First-principles data

r2SCAN+rVV10 gives AlN(10-10), with one OH on each top Al and one H on each top N, after replacing 4.3 OH per nm² by F (0.93 nm² cell) (remark: the starting surface has a lower form) a N_broken (back bonds, per cell) of 0.0.